Simulation summary

Task: estimate the GGA-PBEsol result for trigonal NiBiTe (P3m1, No. 156) (remark: without LO-TO splitting).
Answer: highest-frequency Γ mode without LO–TO splitting 214 cm⁻¹

Q: What does GGA-PBEsol give for tetragonal IrCuO4 (I4_1md, No. 109) (remark: without LO-TO splitting)?
A: The highest-frequency Γ mode without LO–TO splitting is 767 cm⁻¹.

Task: estimate the GGA-PBEsol result for tetragonal HfPdZn4 (P4/mmm, No. 123) (remark: without LO-TO splitting).
Answer: highest-frequency Γ mode without LO–TO splitting 195 cm⁻¹

Q: What does SevenNet-0 (machine-learned potential) give for LiTaRuSi (F-43m) (remark: without LO-TO splitting)?
A: The highest-frequency Γ mode without LO–TO splitting is 413 cm⁻¹.

Q: What does GGA-PBEsol give for Sr5Au4Ge (P4/mmm) (remark: without LO-TO splitting)?
A: The highest-frequency Γ mode without LO–TO splitting is 141 cm⁻¹.

Task: estimate the GGA-PBEsol result for rhombohedral KBiSTe (R3m, No. 160) (remark: without LO-TO splitting).
Answer: highest-frequency Γ mode without LO–TO splitting 205 cm⁻¹

Task: estimate the PET-MAD-S 1.6 (machine-learned potential) result for tetragonal Sc5Cu4Al (P4/mmm, No. 123) (remark: without LO-TO splitting).
Answer: highest-frequency Γ mode without LO–TO splitting 296 cm⁻¹

Q: What does PET-OMAD-S (machine-learned potential) give for Ti4MoIr5 (P4/mmm) (remark: without LO-TO splitting)?
A: The highest-frequency Γ mode without LO–TO splitting is 302 cm⁻¹.